Simulation summary

Formula	Case	Method	Si-O Wiberg bond order (bond to the leaving group)	Intrinsic atomic orbital charge on the central Si [e]	Intrinsic atomic orbital charge on the leaving O [e]
the second intermediate in the aqueous cleavage of the Si-O bond of SiF3-OTi(OH)3 (a cluster model of a silicate of Ti) by F⁻	3 further explicit waters, etchant at 1 mol/L, associative path; at this point: adduct	ωB97M-V/SMD//B3LYP-D4	0.53	1.97	-0.77